{"compound": "CdInSbTe", "space_group": "R3m", "system": "O substitutional on Sb, under the most favorable growth conditions for the defect", "method": "r2SCAN+rVV10 with HSE06 band edges", "formation energy with Fermi level in mid gap [eV]": 2.08}